First-principles data

BiCdBaF [P4/nmm, no. 129] | HSE06@PBE | calculated band gap 0.7 eV
KLiNb2O6 [R32] | HSE06@PBE | calculated band gap 3.8 eV
GaAlAsSb [Pmm2], -2% uniaxial strain along [100] | PBE+D3(BJ) | calculated band gap 0.0 eV
FeNaKF4 [I4mm, no. 107], at 3 GPa | PBE0 | calculated band gap 4.1 eV
L11 PtCo, NSP calculation | RPBE | calculated band gap 0.0 eV [experimental value: PtCo (phase not stated): band gap 0 eV (metallic, no gap)]
ZrAl2CaO6 [R32, no. 155] | DFT (PBEsol) | calculated band gap 3.7 eV
Ca4RbAsO3 [P-6m2, no. 187], uniaxially strained by -0.8% along [0001] | HSE06@PBE | calculated band gap 2.1 eV
ZrGeSi2O8 [Pm] | DFT (PBE) (remark: doubtful) | calculated band gap 1.5 eV
thortveitite-type Mn2P2O7 [C2/m, no. 12] | HSE06 hybrid DFT | calculated band gap 4.5 eV
PbGeSiN4 [Pm, no. 6] | HSE06@PBE | calculated band gap 1.5 eV
W4S3Se3Te2 [P3m1, no. 156] | HSE06 hybrid DFT | calculated band gap 0.9 eV
AlGa7P3As5 [Cm, no. 8], uniaxially strained by -1.5% along [001] | DFT (PBE) | calculated band gap 0.7 eV